Simulation summary

Q: What does optB86b-vdW give for a two-dimensional crystal of Cu₂MoSe₄ [I-42m] (3L)?
A: The computed bandgap energy is 0.9 eV.

Task: estimate the HSE result for a Sr₂Ni₂Sn₂N(010) slab [C2/m] (film 6.2 angstroms in thickness).
Answer: computed bandgap energy 0.0 eV

Task: estimate the HSEsol result for a BaZnAlSi₂(100) slab [I-4m2] (film 8.9 angstroms in thickness).
Answer: computed bandgap energy 0.0 eV

Q: What does HISS give for NaRuBi₂O₆ [P2₁/c] (remark: not the ground state)?
A: The computed bandgap energy is 2.0 eV.

Q: What does r2SCAN+SOC give for a SrRh₂Sn₂(100) slab [P4/nmm] (film 4.5 angstroms in thickness)?
A: The computed bandgap energy is 0.0 eV.

Task: estimate the HSE result for the (100) surface of KPdH [Cmcm] (13.6 Å film).
Answer: computed bandgap energy 1.4 eV

Task: estimate the HSE result for a Sc₂Se₃(010) slab [P2₁/m] (film 13.3 angstroms in thickness).
Answer: computed bandgap energy 2.1 eV
Experimentally, bulk Sc2Se3 (Fddd) has a band gap of 2.13 eV.

Q: What does HSE give for the (010) surface of Li2CaBr4 [C2/m] (8.5 Å film)?
A: The computed bandgap energy is 5.4 eV.